La3 S1 Sb2 (space group #164), neutral vacancy on the sulfur sublattice, vs. pure elements, 24 atoms/cell
functional: PET-OMAD-S (machine-learned potential)
defect formation energy: 3.96 eV

As8 Ga9 N1 (space group #157), neutral arsenic-on-gallium antisite defect (site 1 of 4), 36 atoms per supercell
functional: DFT-HSE06
computed widest gap near the Fermi level: 0.763 eV
computed gap between filled and empty levels: 0.763 eV

Al1 As2 Ga1 (11-20) (space group #164), 9.4 Å slab
functional: DFT-HSE06
remark: doubtful: the cell's symmetry or starting geometry may have kept it from a lower structure
work function: 5.43 eV

Ag2Cu3Al (space group P2/m)
functional: r2SCAN+SOC
remark: doubtful: it includes the strain energy of another functional's geometry
energy of formation: -0.02 eV/atom

Cd3 Hg1 S5 Zn1 (space group #1), neutral zinc-on-cadmium antisite defect (site 1 of 3), 30 atoms per supercell
functional: r2SCAN+D3(BJ)+SOC
computed widest gap near the Fermi level: 1.189 eV
computed gap between filled and empty levels: 1.189 eV

As1 Cu3 Se4 (space group #121), cobalt-on-arsenic substitution, site fraction 1/4
functional: DFT-PBEsol
density of states within about 0.4 eV of the Fermi level: 0.471 states/eV per atom
spin polarisation near the Fermi level: 0.16 %
net spin moment of the cell: 0.747 μB
largest spin moment on one atom: 0.737 μB

AlB3P2As2 (space group P3m1), neutral As vacancy (3-fold site), 32-atom cell
functional: r2SCAN+D4
density of states within about 0.4 eV of the Fermi level: 0.064 states/eV per atom

Fr2 I5 Na3 (space group #12), calcium-on-sodium substitution (6-fold site), site fraction 1/9
functional: DFT-PBEsol
remark: doubtful
substitution energy: 0.63 eV

N5 Ti2 V1 Zr2 (space group #166), tin-on-zirconium substitution, site fraction 1/8
functional: DFT-r2SCAN
lattice constant a: 3.085 Å
lattice constant c: 37.86 Å
mean distance from the doped site to its 6 nearest neighbours: 2.223 Å

As3 Ga5 N1 P1 (010) (space group #8), 7.6 Å slab
functional: DFT-HSE06
computed band gap: 2.06 eV

NbO2 (niobium(IV) oxide) (space group #2), (100) surface, 8.3 Å slab
functional: optB88-vdW
density of states within about 0.2 eV of the Fermi level: 0.335 states/eV per atom

Mg1 Se3 Y2 (100) (space group #139), 7.9 Å slab
functional: DFT (LDA)
density of states within about 0.2 eV of the Fermi level: 0.535 states/eV per atom